formula & case & theory & remark & energy of Ti in the substitutional position above its ground-state configuration there [eV] & ΔE$_{int}$ for Ti (interstitial or interstitialcy, relative to the most stable Ti state there) [eV] \\
\hline
Ti diffusion along the coincidence interface of Cu(111) with two sheets of graphene & surface cell ratio 12:13, relative rotation 16.1°, residual graphene strain -1.5% / -1.5% & RPBE+D4 & the same calculation in r2SCAN missed its lab check; an idealized interface; its electronic state is unsure; its dispersion energy is unsure & 0.00 & 1.24 \\